First-principles data

According to r²SCAN+rVV10, a ferroelectric Pca2_1 Hf$_{0.5}$Zr$_{0.5}$O$_2$(001) film sandwiched between Ti-terminated TiN(111) electrodes under short-circuit conditions (8 cation planes thick, ordered alloy, rock-salt TiN strained to fit the film, abrupt single-domain model, polarization counted from cubic fluorite, with Sc in place of all the outermost cations and 1/2 O removed for each outermost cation at its top interface, polarized away from the top interface, planes counted from the interface that the polarization points away from) (remark: not checked against measurements; the film became distorted at an interface) has a mean net Bader charge on the cations of cation layer 7 of 2.55 e and a mean net Bader charge on the cations of cation layer 8 of 2.00 e.